GeSiO4 [Cmmm]; CAM-B3LYP; calculated energy band gap: 8.56 eV
TiRhAs [P-62m]; PET-OMat-S (machine-learned potential); bulk modulus B$_0$: 175 GPa
wurtzite ZnS [P63mc], +1.5% uniaxial strain along [1-100]; r2SCAN meta-GGA; mean κ$_{lat}$ (T = 300 K): 32.42 W/m-K; in-plane (⊥ c) lattice thermal conductivity at room temperature: 32.46 W/m-K; c-axis component of the lattice thermal conductivity tensor at room temperature: 32.35 W/m-K; isotopically pure lattice thermal conductivity κ$_{pure}$ at room temperature, averaged over x, y and z: 35.53 W/m-K [measured: unstrained ZnS (phase not stated): thermal conductivity = 0.27 W/(cm K) (300 K, pulse method); unstrained ZnS (sphalerite, F-43m): thermal conductivity = 26.6 W/(m K) (single crystal, 273 K); unstrained ZnS (wurtzite, P63mc): thermal conductivity = 27 W/(m K) (in the basal plane)]
Ti$_2$InAl [P4/mmm]; r2SCAN meta-GGA; phonon-induced electrical resistivity parallel to the basal plane at room temperature: 14.37 μΩ-cm; ρ$_c$ (phonon-limited, 300 K): 73.54 μΩ-cm; electron-phonon coupling constant λ: 0.295; electron mean free path λ (300 K): 6.390 nm